{"compound": "YRuCuP2", "space_group": "P4/nmm", "system": "no spin", "method": "r2SCAN", "B0 [GPa]": 136}
{"compound": "GdCoSi2", "space_group": "Cmcm", "method": "PBE", "B0 [GPa]": 121}